Relaxed structures from a DFT study of interstitial Li at the P core of the Lomer edge dislocation in GaP (F-43m)

They can include metastable forms and reference structures, such as a clean host or a free molecule. Learned potentials proposed many of the starting structures, and made any amorphous part.

The defect in the dipole's cell (Ga280LiP280, charge -1), relaxed in r2SCAN:
561
Lattice="19.1433 -19.3605 -1.9294 19.1434 19.3605 1.9258 0 0 15.4207" pbc="T T T"
Ga 31.256 -6.184 -0.103
Ga 19.182 -17.295 0
P 17.383 -15.855 0.001
P 21.194 -15.917 0
Ga 19.66 -11.769 0.001
Ga 23.494 -11.806 -0.002
Ga 15.906 -11.675 0.003
Ga 12.143 -11.514 0.004
P 25.488 -10.461 -0.005
P 21.594 -10.388 0
P 10.204 -10.26 0.004
P 14.074 -10.266 0.003
P 17.818 -10.34 0.002
Ga 8.293 -6.419 0.003
Ga 12.116 -6.419 0.002
Ga 15.868 -6.315 0.001
Ga 19.59 -6.224 0
Ga 23.458 -6.206 -0.001
Ga 27.416 -6.139 -0.028
P 10.204 -5.165 0.002
P 6.458 -5.028 0.002
P 13.951 -5.029 0.001
P 17.651 -4.844 0.001
P 21.462 -4.831 0.003
P 25.359 -4.781 0.006
P 33.328 -4.779 0.007
P 29.345 -4.741 -0.027
Ga 8.995 -1.193 0.001
Ga 11.415 -1.194 0.001
Ga 5.332 -0.792 0
Ga 15.079 -0.792 0
Ga 1.485 -0.712 -0.001
Ga 18.927 -0.713 0
Ga 22.805 -0.667 0.003
Ga 35.899 -0.658 -0.01
Ga 26.702 -0.553 0.008
Ga 31.997 -0.553 -0.008
Li 30.648 -4.061 1.831
P 18.815 -18.638 1.931
Ga 21.402 -14.551 1.928
Ga 17.592 -14.5 1.931
P 23.408 -13.202 1.926
P 19.549 -13.135 1.929
P 15.834 -12.999 1.931
Ga 10.204 -8.97 1.931
Ga 14.065 -8.973 1.93
Ga 17.822 -9 1.929
Ga 21.601 -8.996 1.927
Ga 25.489 -9.023 1.923
Ga 29.345 -9.031 1.92
P 8.27 -7.709 1.93
P 12.138 -7.709 1.93
P 15.943 -7.63 1.929
P 19.686 -7.594 1.928
P 23.529 -7.614 1.927
P 27.413 -7.571 1.915
Ga 10.205 -3.886 1.929
Ga 6.582 -3.721 1.929
Ga 13.83 -3.721 1.929
Ga 17.444 -3.487 1.928
Ga 21.244 -3.452 1.928
Ga 25.154 -3.364 1.928
Ga 33.604 -3.329 1.921
P 8.452 -2.432 1.929
P 11.958 -2.432 1.929
P 4.931 -2.129 1.929
P 15.481 -2.129 1.928
P 19.251 -2.062 1.928
P 23.08 -2.03 1.932
P 35.649 -2.015 1.928
P 26.94 -1.833 1.947
P 31.761 -1.831 1.937
Ga 7.862 1.831 1.927
Ga 12.546 1.831 1.927
Ga 3.894 2.014 1.929
Ga 16.514 2.014 1.927
Ga 20.368 2.063 1.927
Ga 24.137 2.144 1.922
Ga 34.551 2.138 1.926
Ga 27.699 2.561 1.937
Ga 30.994 2.559 1.937
P 10.204 2.984 1.926
P 5.994 3.33 1.927
P 14.413 3.329 1.927
P 18.357 3.443 1.927
P 22.163 3.509 1.928
P 25.754 3.765 1.931
P 32.939 3.763 1.931
P 29.347 4.113 1.932
Ga 8.266 7.415 1.924
Ga 12.14 7.414 1.922
Ga 16.058 7.552 1.926
Ga 19.892 7.591 1.928
Ga 23.646 7.686 1.929
Ga 27.409 7.847 1.931
P 10.204 8.877 1.922
P 14.064 8.896 1.923
P 17.957 8.972 1.927
P 21.734 9.02 1.928
P 25.478 9.095 1.929
Ga 23.685 13.046 1.928
Ga 19.963 13.135 1.927
Ga 16.092 13.153 1.929
P 18.09 14.529 1.929
P 21.901 14.516 1.928
Ga 29.226 -2.06 3.126
Ga 27.403 -6.127 3.845
P 33.347 -4.766 3.842
Ga 14.061 10.338 3.848
P 12.136 11.796 3.835
Ga 19.181 -17.296 3.86
P 17.384 -15.852 3.864
P 21.193 -15.917 3.856
Ga 19.659 -11.769 3.857
Ga 23.495 -11.805 3.854
Ga 15.906 -11.675 3.859
Ga 12.143 -11.513 3.859
P 25.489 -10.459 3.851
P 21.594 -10.388 3.855
P 10.204 -10.26 3.859
P 14.074 -10.266 3.858
P 17.818 -10.34 3.857
Ga 8.293 -6.419 3.858
Ga 12.116 -6.419 3.857
Ga 15.867 -6.315 3.857
Ga 19.589 -6.225 3.857
Ga 23.455 -6.207 3.855
Ga 31.296 -6.165 3.89
P 10.204 -5.165 3.857
P 6.459 -5.029 3.857
P 13.951 -5.029 3.857
P 17.65 -4.844 3.856
P 21.46 -4.83 3.854
P 25.35 -4.773 3.852
P 29.353 -4.695 3.86
Ga 8.995 -1.194 3.857
Ga 11.414 -1.194 3.857
Ga 5.333 -0.792 3.857
Ga 15.075 -0.792 3.856
Ga 1.488 -0.712 3.859
Ga 18.919 -0.713 3.857
Ga 22.782 -0.668 3.858
Ga 35.908 -0.657 3.864
Ga 26.607 -0.511 3.866
Ga 32.027 -0.534 3.88
P 7.43 0.514 3.856
P 12.978 0.514 3.855
P 3.532 0.668 3.857
P 16.875 0.668 3.855
P 20.735 0.721 3.857
P 24.556 0.845 3.879
P 34.11 0.828 3.874
P 28.211 1.274 3.862
P 30.468 1.274 3.862
Ga 10.203 4.452 3.854
Ga 6.153 4.714 3.855
Ga 14.254 4.713 3.854
Ga 18.15 4.808 3.856
Ga 21.958 4.863 3.859
Ga 25.654 5.085 3.859
Ga 33.04 5.085 3.858
Ga 29.347 5.358 3.859
P 8.246 5.968 3.853
P 12.161 5.968 3.852
P 16.143 6.157 3.854
P 20.001 6.227 3.857
P 23.717 6.363 3.858
P 27.414 6.565 3.859
P 31.28 6.566 3.858
Ga 17.952 10.362 3.855
Ga 21.731 10.36 3.856
Ga 25.487 10.387 3.857
P 16.022 11.745 3.854
P 23.609 11.731 3.856
P 19.866 11.766 3.855
Ga 18.325 15.903 3.855
Ga 22.113 15.873 3.855
P 20.307 17.299 3.855
P 18.793 -18.646 5.784
Ga 21.4 -14.552 5.784
Ga 17.591 -14.499 5.791
P 23.407 -13.203 5.781
P 19.549 -13.135 5.786
P 15.833 -12.998 5.787
Ga 10.205 -8.969 5.786
Ga 14.065 -8.972 5.786
Ga 17.821 -9 5.785
Ga 21.599 -8.997 5.783
Ga 25.484 -9.028 5.782
Ga 29.34 -9.039 5.778
P 8.271 -7.709 5.786
P 12.138 -7.709 5.785
P 15.943 -7.63 5.785
P 19.686 -7.594 5.784
P 23.527 -7.615 5.782
P 27.408 -7.572 5.776
Ga 10.204 -3.885 5.784
Ga 6.576 -3.72 5.785
Ga 13.833 -3.72 5.785
Ga 17.457 -3.486 5.783
Ga 21.273 -3.455 5.781
Ga 25.207 -3.373 5.78
Ga 33.491 -3.373 5.779
Ga 29.365 -3.231 5.76
P 8.449 -2.432 5.784
P 11.959 -2.433 5.784
P 4.921 -2.131 5.784
P 15.488 -2.13 5.782
P 19.271 -2.065 5.782
P 23.123 -2.03 5.781
P 35.573 -2.031 5.781
P 27.103 -1.909 5.776
P 31.589 -1.918 5.789
Ga 7.861 1.831 5.783
Ga 12.546 1.83 5.783
Ga 3.892 2.014 5.785
Ga 16.515 2.013 5.784
Ga 20.37 2.062 5.787
Ga 34.555 2.142 5.799
Ga 24.131 2.151 5.81
Ga 27.696 2.567 5.78
Ga 30.995 2.566 5.78
P 10.203 2.983 5.782
P 5.993 3.329 5.783
P 14.414 3.329 5.782
P 18.358 3.442 5.784
P 22.16 3.513 5.794
P 25.751 3.769 5.79
P 32.941 3.767 5.788
P 29.346 4.116 5.789
Ga 8.266 7.416 5.781
Ga 12.14 7.415 5.78
Ga 16.057 7.554 5.78
Ga 19.893 7.592 5.785
Ga 23.646 7.686 5.786
Ga 27.409 7.847 5.786
P 10.204 8.879 5.778
P 14.062 8.901 5.777
P 17.957 8.972 5.783
P 21.734 9.021 5.784
P 25.478 9.095 5.785
Ga 23.686 13.045 5.784
Ga 19.965 13.134 5.784
Ga 16.099 13.153 5.78
P 18.094 14.53 5.782
P 21.903 14.517 5.783
Ga 19.17 -17.302 7.712
P 17.369 -15.864 7.714
P 21.185 -15.922 7.709
Ga 19.66 -11.768 7.712
Ga 23.492 -11.808 7.709
Ga 15.905 -11.673 7.714
Ga 12.143 -11.511 7.715
P 25.488 -10.464 7.707
P 21.594 -10.387 7.71
P 10.204 -10.258 7.715
P 14.074 -10.264 7.714
P 17.817 -10.34 7.713
Ga 8.293 -6.419 7.713
Ga 12.117 -6.418 7.713
Ga 15.869 -6.314 7.713
Ga 19.59 -6.224 7.711
Ga 23.45 -6.211 7.71
Ga 27.379 -6.128 7.7
Ga 31.315 -6.124 7.705
P 10.204 -5.164 7.712
P 6.457 -5.028 7.713
P 13.952 -5.028 7.712
P 17.653 -4.843 7.711
P 21.464 -4.829 7.711
P 25.35 -4.773 7.709
P 33.347 -4.774 7.708
P 29.346 -4.652 7.71
Ga 8.994 -1.193 7.712
Ga 11.415 -1.194 7.712
Ga 5.325 -0.793 7.712
Ga 15.084 -0.793 7.71
Ga 1.471 -0.715 7.713
Ga 18.938 -0.716 7.711
Ga 22.822 -0.671 7.711
Ga 35.874 -0.669 7.711
Ga 26.76 -0.582 7.712
Ga 31.934 -0.579 7.717
P 7.426 0.512 7.71
P 12.983 0.512 7.709
P 3.522 0.665 7.712
P 16.886 0.665 7.71
P 20.759 0.713 7.711
P 24.636 0.797 7.717
P 34.058 0.796 7.715
P 28.224 1.285 7.712
P 30.468 1.285 7.712
Ga 10.203 4.45 7.709
Ga 6.152 4.713 7.71
Ga 14.256 4.712 7.71
Ga 18.152 4.808 7.712
Ga 21.958 4.863 7.721
Ga 25.656 5.088 7.716
Ga 33.038 5.087 7.714
Ga 29.348 5.359 7.716
P 8.245 5.967 7.708
P 12.162 5.966 7.707
P 16.144 6.156 7.708
P 20.001 6.227 7.715
P 23.717 6.363 7.715
P 27.415 6.568 7.715
P 31.28 6.568 7.714
Ga 14.078 10.32 7.714
Ga 17.954 10.363 7.71
Ga 21.732 10.36 7.712
Ga 25.488 10.388 7.712
P 16.025 11.746 7.709
P 23.61 11.731 7.712
P 12.15 11.767 7.728
P 19.867 11.766 7.712
Ga 18.281 15.907 7.709
Ga 22.096 15.874 7.711
P 20.281 17.296 7.71
P 18.79 -18.647 9.639
Ga 21.398 -14.554 9.635
Ga 17.59 -14.501 9.636
P 23.404 -13.208 9.633
P 19.547 -13.136 9.637
P 15.833 -12.999 9.64
Ga 10.205 -8.968 9.642
Ga 14.065 -8.972 9.641
Ga 17.822 -9 9.64
Ga 21.599 -8.998 9.638
Ga 25.483 -9.029 9.633
Ga 29.345 -9.037 9.629
P 8.27 -7.708 9.641
P 12.139 -7.708 9.641
P 15.944 -7.629 9.64
P 19.687 -7.593 9.639
P 23.529 -7.615 9.638
P 27.413 -7.568 9.629
Ga 10.204 -3.885 9.64
Ga 6.575 -3.719 9.64
Ga 13.835 -3.719 9.64
Ga 17.462 -3.485 9.639
Ga 21.284 -3.454 9.639
Ga 25.224 -3.379 9.641
Ga 33.473 -3.377 9.639
Ga 29.345 -3.238 9.636
P 8.449 -2.432 9.639
P 11.96 -2.432 9.639
P 4.917 -2.131 9.639
P 15.492 -2.131 9.638
P 19.28 -2.066 9.639
P 23.141 -2.034 9.64
P 35.556 -2.034 9.638
P 27.146 -1.929 9.644
P 31.549 -1.93 9.644
Ga 7.858 1.829 9.637
Ga 12.55 1.828 9.637
Ga 3.886 2.011 9.639
Ga 16.523 2.01 9.637
Ga 20.383 2.057 9.639
Ga 24.164 2.118 9.648
Ga 34.532 2.12 9.644
Ga 27.697 2.561 9.642
Ga 30.997 2.562 9.642
P 10.204 2.979 9.635
P 5.989 3.326 9.636
P 14.419 3.326 9.636
P 18.368 3.437 9.637
P 22.183 3.496 9.642
P 25.755 3.765 9.643
P 32.939 3.765 9.641
P 29.347 4.111 9.643
Ga 8.265 7.411 9.636
Ga 12.141 7.41 9.635
Ga 16.063 7.548 9.638
Ga 19.892 7.594 9.64
Ga 23.647 7.687 9.641
Ga 27.41 7.849 9.642
P 10.203 8.874 9.634
P 14.067 8.89 9.638
P 17.957 8.973 9.638
P 21.735 9.021 9.64
P 25.479 9.096 9.641
Ga 23.684 13.047 9.639
Ga 16.104 13.149 9.638
Ga 19.963 13.137 9.639
P 18.088 14.531 9.638
P 21.9 14.517 9.639
Ga 31.314 -6.133 11.549
Ga 19.179 -17.297 11.562
P 17.381 -15.856 11.562
P 21.191 -15.919 11.564
Ga 19.658 -11.77 11.565
Ga 23.49 -11.811 11.559
Ga 15.905 -11.675 11.568
Ga 12.143 -11.513 11.57
P 25.485 -10.47 11.555
P 21.593 -10.39 11.564
P 10.204 -10.26 11.569
P 14.074 -10.266 11.568
P 17.817 -10.341 11.567
Ga 8.293 -6.418 11.569
Ga 12.117 -6.418 11.568
Ga 15.869 -6.313 11.568
Ga 19.592 -6.223 11.567
Ga 23.453 -6.21 11.568
Ga 27.38 -6.136 11.563
P 10.204 -5.164 11.568
P 6.457 -5.028 11.568
P 13.952 -5.028 11.567
P 17.654 -4.843 11.567
P 21.466 -4.829 11.568
P 25.354 -4.774 11.571
P 33.343 -4.774 11.568
P 29.347 -4.662 11.552
Ga 8.994 -1.193 11.566
Ga 11.415 -1.193 11.567
Ga 5.324 -0.793 11.567
Ga 15.085 -0.793 11.566
Ga 1.469 -0.715 11.568
Ga 18.941 -0.716 11.567
Ga 22.829 -0.673 11.571
Ga 35.869 -0.671 11.568
Ga 26.781 -0.595 11.589
Ga 31.916 -0.591 11.582
P 7.425 0.512 11.566
P 12.984 0.512 11.565
P 3.521 0.664 11.567
P 16.888 0.664 11.565
P 20.764 0.712 11.567
P 24.649 0.788 11.573
P 34.049 0.789 11.57
P 28.226 1.284 11.573
P 30.469 1.285 11.573
Ga 10.203 4.446 11.562
Ga 6.15 4.71 11.563
Ga 14.258 4.709 11.562
Ga 18.158 4.802 11.563
Ga 21.962 4.86 11.564
Ga 25.658 5.086 11.57
Ga 33.038 5.087 11.568
Ga 29.348 5.357 11.57
P 8.244 5.961 11.56
P 12.163 5.961 11.56
P 16.151 6.147 11.561
P 20.004 6.225 11.564
P 23.72 6.361 11.567
P 27.416 6.567 11.568
P 31.279 6.567 11.568
Ga 14.07 10.33 11.559
Ga 17.954 10.361 11.566
Ga 21.731 10.361 11.567
Ga 25.487 10.389 11.568
P 16.024 11.745 11.566
P 23.609 11.732 11.567
P 12.139 11.79 11.553
P 19.865 11.767 11.567
Ga 18.269 15.906 11.567
Ga 22.091 15.875 11.566
P 20.273 17.294 11.566
P 18.81 -18.64 13.491
Ga 21.401 -14.552 13.491
Ga 17.591 -14.5 13.492
P 23.407 -13.203 13.49
P 19.549 -13.136 13.493
P 15.833 -12.999 13.496
Ga 10.205 -8.97 13.497
Ga 14.065 -8.973 13.496
Ga 17.821 -9.001 13.494
Ga 21.599 -8.998 13.492
Ga 25.48 -9.038 13.479
P 8.271 -7.709 13.496
P 12.138 -7.709 13.495
P 15.943 -7.63 13.495
P 19.686 -7.595 13.493
P 23.528 -7.618 13.492
P 27.401 -7.593 13.475
Ga 10.204 -3.885 13.495
Ga 6.575 -3.719 13.495
Ga 13.835 -3.719 13.495
Ga 17.46 -3.485 13.495
Ga 21.281 -3.454 13.497
Ga 25.224 -3.377 13.508
Ga 33.474 -3.377 13.505
Ga 29.353 -3.304 13.534
P 8.449 -2.432 13.494
P 11.96 -2.432 13.494
P 4.919 -2.13 13.495
P 15.49 -2.13 13.494
P 19.276 -2.066 13.495
P 23.136 -2.034 13.499
P 35.562 -2.034 13.495
P 27.144 -1.934 13.521
P 31.556 -1.934 13.512
Ga 7.861 1.83 13.492
Ga 12.548 1.829 13.492
Ga 3.891 2.013 13.493
Ga 16.519 2.012 13.492
Ga 20.376 2.06 13.493
Ga 24.145 2.134 13.488
Ga 34.549 2.135 13.485
Ga 27.698 2.562 13.506
Ga 30.997 2.563 13.505
P 10.204 2.981 13.491
P 5.992 3.328 13.492
P 14.417 3.327 13.491
P 18.363 3.439 13.493
P 22.171 3.506 13.489
P 25.754 3.765 13.496
P 32.941 3.765 13.495
P 29.348 4.113 13.497
Ga 8.264 7.407 13.485
Ga 12.142 7.407 13.485
Ga 16.065 7.543 13.484
Ga 19.894 7.591 13.492
Ga 23.647 7.686 13.495
Ga 27.41 7.847 13.496
P 10.202 8.867 13.479
P 14.071 8.882 13.476
P 17.959 8.97 13.492
P 21.735 9.02 13.493
P 25.479 9.095 13.495
Ga 23.684 13.047 13.494
Ga 16.101 13.15 13.494
Ga 19.962 13.137 13.494
P 18.087 14.531 13.495
P 21.899 14.517 13.494
P 7.429 0.514 15.421
P 12.98 0.514 15.42
P 3.53 0.668 15.421
P 16.879 0.667 15.42
P 20.747 0.717 15.421
P 24.603 0.819 15.411
P 34.093 0.818 15.409
P 28.224 1.277 15.429
P 30.473 1.276 15.428
Ga 10.203 4.45 15.418
Ga 6.152 4.713 15.419
Ga 14.256 4.712 15.418
Ga 18.152 4.807 15.419
Ga 21.959 4.862 15.419
Ga 25.656 5.085 15.424
Ga 33.039 5.085 15.424
Ga 29.348 5.357 15.426
P 8.245 5.966 15.417
P 12.162 5.965 15.417
P 16.145 6.155 15.418
P 20.002 6.226 15.42
P 23.718 6.362 15.422
P 27.415 6.566 15.424
P 31.28 6.566 15.423
Ga 10.195 10.311 15.404
Ga 14.085 10.306 15.399
Ga 17.955 10.362 15.42
Ga 21.732 10.36 15.421
Ga 25.488 10.387 15.422
P 12.159 11.736 15.366
P 16.024 11.742 15.42
P 23.61 11.731 15.421
P 19.867 11.765 15.42
Ga 18.274 15.907 15.424
Ga 22.094 15.875 15.422
P 20.277 17.295 15.422
